{"formula": "Pnma YF₃(010)/Pm3̄m RuAl(100) interface", "xc": "r²SCAN+rVV10", "remark": "an idealized interface; this method failed its lab check", "inverse interface capacitance with relaxed ions [m²/F]": 0.2, "added equivalent oxide thickness with relaxed ions [Å]": 0.1}